| formula | space group | method | result |
|---|---|---|---|
| MnC12N4H8Se2Cl2 | P-1 | r2SCAN+rVV10 | occupation n_1s per H atom 0.7; hydrogen 1s band centre (filled states only, valence band top at zero) -6.33 eV; occupation n_4p per Se atom 3.1; selenium 4p band centre (filled states only, valence band top at zero) -4.01 eV; occupation n_3p per Cl atom 5.6; chlorine 3p band centre (filled states only, valence band top at zero) -2.72 eV |
| Ba2CuGe2Si | Fmmm | r2SCAN meta-GGA | occupation n_5p per Ba atom 6.0; normalized first moment of the occupied Ba 5p projected density of states about E$_{F}$ -13.65 eV; occupation n_3d per Cu atom 9.8; normalized first moment of the occupied Cu 3d projected density of states about E$_{F}$ -3.07 eV; occupation n_4s per Ge atom 1.5; normalized first moment of the occupied Ge 4s projected density of states about E$_{F}$ -8.45 eV |
| V-Pd-Pt compound V$_{2}$Pd$_{3}$Pt$_{4}$ | #12 | r2SCAN meta-GGA | occupation n_3d per V atom 3.7; normalized first moment of the occupied V 3d projected density of states about E$_{F}$ -2.05 eV; occupation n_4d per Pd atom 9.2; normalized first moment of the occupied Pd 4d projected density of states about E$_{F}$ -3.19 eV; occupation n_5d per Pt atom 8.9; normalized first moment of the occupied Pt 5d projected density of states about E$_{F}$ -3.60 eV |
| La2SnN | Cccm | r2SCAN+rVV10 | occupation n_5p per Sn atom 2.8; normalized first moment of the occupied Sn 5p projected density of states about E$_{F}$ -1.37 eV; occupation n_2p per N atom 3.7; normalized first moment of the occupied N 2p projected density of states about E$_{F}$ -2.94 eV |
| C16H14N2O | P21/m | r2SCAN+rVV10 | occupation n_2p per N atom 3.3; nitrogen 2p band centre (filled states only, valence band top at zero) -4.92 eV |
| BaNi$_{3}$(CO$_{3}$)$_{4}$ | #155 | r2SCAN+U | occupation n_2p per O atom 4.9; oxygen 2p band centre (filled states only, valence band top at zero) -3.71 eV |
| Sm-Pt-Sn compound SmPtSn | #189 | r2SCAN meta-GGA | occupation n_5d per Sm atom 2.2; normalized first moment of the occupied Sm 5d projected density of states about E$_{F}$ -2.87 eV; occupation n_5d per Pt atom 9.0; normalized first moment of the occupied Pt 5d projected density of states about E$_{F}$ -3.72 eV; occupation n_5s per Sn atom 1.4; normalized first moment of the occupied Sn 5s projected density of states about E$_{F}$ -8.02 eV |
| NaAgSiF6 | P312 | r2SCAN meta-GGA | occupation n_4d per Ag atom 10; silver 4d band centre (filled states only, valence band top at zero) -0.63 eV; occupation n_3p per Si atom 0.6; silicon 3p band centre (filled states only, valence band top at zero) -6.54 eV; occupation n_2p per F atom 5.7; fluorine 2p band centre (filled states only, valence band top at zero) -4.44 eV |